* Nb4N3 [I4/mmm], Sc migration by the vacancy mechanism, on Nb's site, paired with a vacancy of Nb: PBEsol on r2SCAN geometries (remark: not checked against measurements; activation energies built on it missed their lab check) migration barrier within the (001) plane 3.77 eV, upper bound on the barrier to 3D long-range migration, E_m 4.61 eV, highest saddle-point energy for solute jumps, relative to the most stable solute–vacancy pair 3.77 eV
* bare wurtzite ZnO(10-10), Cl atom (in Cl2Ti; bonded to Ti, and to 2 Zn of the surface) of the adsorbed product of the step TiCl3* → TiCl2* + Cl* (earlier: TiCl4 dissociates at its bond to Cl), coverage 0.75 per nm²: HSE06 ΔSCF on r2SCAN+rVV10 geometries (remark: its lab check passed, but had no case like this; the product may have lower forms) Cl 2p3/2 core ionization energy (relative to the vacuum level of the surface with no adsorbate, calibrated using one experimental peak) 204.66 eV
* H₂SO₅-mediated oxidation of the silicon model compound Si(SiH₃)(OH)₂–H at the Si–H bond in aqueous solution, 1 mol dm⁻³ preassociated etchant, 3 further water molecules treated explicitly, oxidation in more than one elementary step: B3LYP-D4/C-PCM (remark: this method missed its lab check) free energy difference at 25 °C between the two points that fix the ωB97M-V barrier (upper minus lower) 72.9 kJ/mol
* Br-doped 2H-MoTe₂ (P63/mmc) with 1% of Te sites substituted (2.6×10²⁰ cm⁻³), bulk, supercell with neutral dopants, fixed undoped r2SCAN+rVV10 lattice, Wyckoff site symmetry m, spin-orbit coupling omitted: TASK on r2SCAN+rVV10 geometries (remark: not checked against measurements; another form is close in energy, and other methods may prefer it; other states lie between the host-like edges) computed E_g(doped) − E_g(undoped), taken between host-like band edges 0.002 eV
* bare zinc-blende ZnS(110), surface Zn atom (bonded to 3 S, and to O of the adsorbate; 0.3 Å below the adsorbate-free surface's top heavy atom) beside intact adsorbed EtOH, at a coverage of 0.82/nm²: r2SCAN on r2SCAN+rVV10 geometries Zn Bader charge (ground state) 1.01 e, net Bader charge of the core-ionized zinc atom, core-hole charge included 1.52 e
* TaSi₂ (tantalum silicide) [#180], suspended 0.82 nm diameter [101̄0]-oriented nanowire, 30-atom Ta₁₀Si₂₀ repeat unit: RPBE on rescaled r2SCAN geometries (remark: not checked against measurements) formation energy per atom relative to the parent bulk crystal at 0 K 0.847 eV/atom, surface excess energy based on nominal area at 0 K 1.88 J/m2
* solid V(C11H16N)2 (C11H16N has SMILES CN1CCC(c2ccc[cH-]2)CC1), P1̄ molecular crystal with 2 formula units in the primitive unit cell: r2SCAN-D4//rev-vdW-DF2 (remark: the same calculation in rev-vdW-DF2 missed its lab check on differences between like compounds) ΔE_sub (static, no vibrations) 138.9 kJ/mol, approximate solid-to-gas enthalpy change at 298 K (static energy change − 2RT) 133.9 kJ/mol, static sublimation energy (D4 dispersion term only) 90.4 kJ/mol
* InGaZnO₄ (indium gallium zinc oxide) [#10], complex formed by substitutional tin on the gallium site and a missing zinc atom, cation-ordered structure, total magnetic moment 1 μB for q = +2 and 0 μB for q = +1: DFT-HSE06 (remark: one charge is never the lowest (negative U)) mass-weighted atomic displacement between the relaxed +2 and +1 charge states 3.15 amu^½ Å, largest shift in atomic position between the relaxed +2 and +1 charge states 0.27 Å
* α-cristobalite SiO2(101) with 4.9 single silanols per nm², band of the O-H stretch of OH bonded to Si (one mode per cell) at the reacting site after the step O-H* + Hf(OiPr)4 → O-Hf(OiPr)3* + iPrOH, 1.6 nm² cell: r2SCAN+rVV10 (remark: not checked against measurements; the product may have lower forms) absolute IR intensity A per cell (E-field perpendicular to the surface) 7.8 km/mol
* GaSb (gallium antimonide) [#216], Sb recoil, E_PKA = 8.29 eV, single run, coordination 4 Ga, 144-atom box, 0 K, recoil angle ≈3° to [1̄1̄1̄] and 3° to a PKA-to-neighbor bond vector, impact parameter b = 0.1 Å for Ga 2.6 Å ahead: PBEsol on r2SCAN geometries (remark: not checked against measurements) highest potential energy of any trajectory frame, referenced to the ideal crystal 5.54 eV
* the aqueous equilibrium [Hg(C3H4N2)(H2O)5]²⁺ + C3H4N2 ⇌ [Hg(C3H4N2)2(H2O)2]²⁺ + 3 H2O, ligand, in any protonation state: pyrazole: ωB97M-V/C-PCM//B3LYP-D4 with no outer waters (remark: the same calculation in ωB97M-V/SMD missed its lab check) binding constant expressed as log10 K at 25 °C 5.9
* RuH₂(PF₃)₃* dissociation to RuH(PF₃)₃* + H* on the RuAl(110) surface exposing both Al and Ru: RPBE//rev-vdW-DF2 energy barrier for the surface reaction from the adsorbed initial state 0.03 eV
* amorphous Ga-Zn mixed oxide with a molar Ga-to-Zn ratio of 5:1, O atom (bonded to 2 Ga and 1 Zn; 3.76 Å from the defect) at interstitial H (charge +1; as a hydroxyl; nearest metals Ga at 2.4 Å, Ga at 2.4 Å, Ga at 2.8 Å, Zn at 2.9 Å and Ga at 3.0 Å): DFT-r2SCAN (remark: such values missed their lab check; a learned potential made the glass) oxygen-17 quadrupolar coupling C_Q 6.18 MHz, η_Q 0.05
* monoclinic (P21/c) ZrO2 with Y on 6.25% of the cation sites and Cl on 3.12% of the anion sites, stress-free, one quasi-random Zr30Y2O62Cl2 cell: DFT-PBEsol average low-frequency dielectric constant at constant strain 21.1, lowest principal clamped static permittivity ε^S 17.6, intermediate principal component of the static permittivity tensor (clamped) 22.2, largest principal static ε_r at constant strain 23.6
* pristine (001) facet of C54-type TiSi₂, N atom (in C9H17N2Zr; bonded to 2 C and Zr, and to Ti of the surface) of reacted ZrCp(NMe2)3 (split into C9H17N2Zr (on Si and Ti) and C2H6N (on Ti)), at a coverage of 0.64/nm²: RPBE ΔSCF on r2SCAN+rVV10 geometries (remark: not checked against measurements; the thin slab distorts; the surface is metastable, as it has a lower form; other products may be lower) core-level N 1s binding-energy shift (relative to N bonded to 2 C and Zr in gaseous ZrCp(NMe2)3, a mean over 3 such atoms, after adding the adsorbate-free surface's work function) -0.71 eV
* bare monoclinic ZrO2(-111), ordered monolayer of the thiol C12H23F3S (R-SH → RS* + H*, R = 12,12,12-trifluorododecyl, H* on a surface anion), 2.25 molecules per nm², 1 per cell: BEEF-vdW on rev-vdW-DF2 geometries (remark: not checked against measurements) grafting energy per molecule from the vapour onto the ungrafted surface (favourable when negative) -1.87 eV
* the aqueous reaction H3PO4 + Sn(OH)3(NHSnF3) → SnF3(OP(O)(OH)2) + Sn(OH)3(NH2), undissociated molecules at 1 mol/L in pure water, no explicit solvent: PBE0-D3(BJ)/SMD//B3LYP-D4 (remark: checked against only a few measurements) free energy of reaction ΔG_r (T = 25 °C) 13.0 kJ/mol
* 4H-SiC, complex formed by substitutional beryllium on the silicon site and substitutional titanium on the silicon site, 4H polytype, charge 0, spin 1, on the hexagonal site of Si and the quasi-cubic site of Si, about Cs symmetry, nucleus: C with 1 Be at 1.79 Å, 2 Si at 1.85 Å and 1 Ti at 2.01 Å, 3.03 Å from the atom with the most spin: DFT-HSE06 ¹³C hyperfine tensor eigenvalue with the smallest absolute value 6.04 MHz, ¹³C hyperfine tensor eigenvalue with the second-largest absolute value 8.38 MHz, largest-magnitude principal value of the ¹³C hyperfine tensor 47.6 MHz, core polarisation term of the ¹³C isotropic HFCC -16.9 MHz
* Ni2Al3 [P-3m1], Ga migration by the vacancy mechanism, on Al's site, paired with a vacancy of Al, rich limits set by the pure elements or spontaneous vacancies, ignoring other compounds: optB86b-vdW on r2SCAN geometries (remark: the same calculation in r2SCAN missed its lab check; an upper bound; diffusion in real samples may be far faster) activation energy for diffusion including vacancy formation in the nickel-rich limit 2.50 eV, activation energy for diffusion including vacancy formation in the aluminum-rich limit 3.53 eV
* hydroxylated anatase TiO2(001), with 4.7 terminal OH per nm², surface Ti atom (bonded to 5 O, and to Cl of the adsorbate; 1.6 Å below the adsorbate-free surface's top heavy atom; one of 2 alike) beside intact adsorbed Si(nPr)Cl3, coverage 0.78 per nm²: r2SCAN ΔSCF on r2SCAN+rVV10 geometries (remark: its lab check passed, but had no case like this; the real surface's full reconstruction is left out; less sure for a transition metal in a compound) Ti 2p3/2 CLS relative to the substrate component -0.06 eV, initial-state Ti 2p3/2 chemical shift referenced to the substrate signal -0.11 eV, Ti 2p3/2 core-level shift from the substrate line (final-state part only) 0.05 eV
* C2* → 2 C* on the Si-terminated Mo₅Si₃(110) surface: rev-vdW-DF2 (remark: this method missed its lab check) energy barrier for the surface reaction from the adsorbed initial state 1.73 eV
* gaseous ZrF2(OH), name: difluoro(hydroxo)zirconium: binary-encounter-Bethe (BEB) theory on G0W0 levels//ωB97X-D3(BJ) (remark: not checked against measurements) total electron ionization (EI) cross-section maximum 8.96 Å², electron ionization (EI) cross-section peak energy 94 eV
* reactant complex (RC) of the oxidative addition RhCl(CO)(g) + PH₃(g) → RhH(PH₂)Cl(CO)(g), in the S = 1 spin state: r2SCAN-D4//ωB97X-D3(BJ) (remark: not checked against measurements) relative enthalpy ΔH at 298 K (isolated reactants taken as zero) -107.4 kJ/mol
* Al₂O₃ layer on the (001) surface of silicon, Al atom (bonded to 3 O at 1.73 to 1.88 Å and 1 Al at 2.81 Å; 1.5 Å from the defect's centre; 3.4 Å into the amorphous Al2O3 from the interface) at an O vacancy (charge 0; 4.3 Å into the amorphous Al2O3 from the interface) in a stack: PBEsol ΔSCF on HSE06 geometries (remark: atoms' shifts narrowly missed their lab check; one small model of the interface; the frozen core made Al's shifts 12% off in test molecules) ΔE_B(Al 2p) referenced to the average line position inside the a-Al₂O₃ layer without the defect -1.31 eV, initial-state component of the Al 2p binding-energy shift, referenced to the average peak position inside the pristine a-Al₂O₃ -0.64 eV, ΔBE(Al 2p), final-state component, w.r.t. avg. BE inside defect-free a-Al₂O₃ -0.67 eV
* Cu replacing Ga, plus added H, near the interface of an amorphous SiO₂ layer on amorphous InGaZnO₄, 2.8 angstroms inside the InGaZnO₄ (amorphous) from interface 1: DFT-r2SCAN (remark: one site in one model; not checked against measurements) E_bind of H (isolated-atom reference, positive = stable against loss of the atom), same charge +1 with and without the atom 4.62 eV, E_bind of H (isolated-atom reference, positive = stable against loss of the atom), same charge 0 with and without the atom 4.32 eV, energy required to remove the H atom to a free atom, with the Fermi level at the VBM of amorphous InGaZnO₄ 4.62 eV
* amorphous In-Ga oxide (In:Ga = 1:2), O atom (bonded to 1 In and 2 Ga at 1.84 to 2.16 Å), defect-free, quenched sample 8: HSE06 on r2SCAN geometries (remark: such values missed their lab check; a learned potential made the glass) oxygen-17 quadrupolar coupling C_Q 5.75 MHz
* the third transition state in the aqueous cleavage of the Si-N bond of Si(NH2)2F-N(SiH3)2 (a cluster model of silicon nitride) by HO2⁻ (keeping its O-O bond), 3 further explicit waters, etchant at 1 mol/L, associative path; at this point: Si-O forms and 2 H transfers: ωB97M-V/SMD//B3LYP-D4 WBI(Si–N_leaving) 0.61, net atomic charge of the silicon centre from intrinsic atomic orbitals 1.77 e, IAO partial charge of the leaving nitrogen atom -1.33 e, Wiberg bond index of the forming Si–O bond 0.31
* the gas-phase dissociative electron attachment e⁻ + LaCl3(CO) → LaCl2(CO) + Cl⁻: r2SCAN-D4//ωB97X-D3(BJ) (remark: not checked against measurements) minimum energy thermochemically required for the reaction at 0 K 1.12 eV
* w-AlN, complex formed by substitutional silicon on the aluminum site and a missing nitrogen atom, charge -1, spin 1/2, about Cs symmetry, nucleus: Al with 3 N at 1.93 to 1.95 Å, 2.71 Å from the atom with the most spin, mean of 2 alike: DFT-HSE06 (remark: the isotropic part lacks core polarization) smallest-magnitude principal value of the ²⁷Al hyperfine tensor 290 MHz, ²⁷Al principal hyperfine constant A_ii (middle in magnitude) 300 MHz, principal ²⁷Al hyperfine coupling of largest magnitude 351 MHz
* Cd-substituted wurtzite ZnS (33.3% cation-site substitution), fully relaxed Zn₃₂Cd₁₆S₄₈ supercell, one special quasi-random structure: DFT-HSE06 (remark: not checked against measurements) static k value perpendicular to the c-axis at fixed strain 8.37, ε_33^S (static) 8.91, ε_∞,⊥ 5.10, out-of-plane optical dielectric constant (parallel to c) 5.19
* Pd-Al compound Pd₂Al₃ [#164], hP5 Ni2Al3-type: DFT-r2SCAN Bader charge of Al on the site beside 5 Pd and 6 Al 1.71 e, Bader charge of Al on the site beside 6 Pd and 6 Al 1.80 e
* near-surface outward diffusion of atomic H in the Si-terminated PtSi(011) slab, axes b < a < c, the most weakly bound atom of an adsorbed layer of 10.1 H atoms/nm² (8 per cell), with the others left on the surface, from its most stable site 2.37 to 4.73 Å deep to that up to 2.37 Å deep, no tunneling: rev-vdW-DF2 + harmonic transition-state theory (remark: not checked against measurements) log₁₀ k (T = 200 °C, k in s⁻¹) 10.0, log₁₀ k (T = 300 °C, k in s⁻¹) 10.5, log₁₀ k (T = 400 °C, k in s⁻¹) 10.8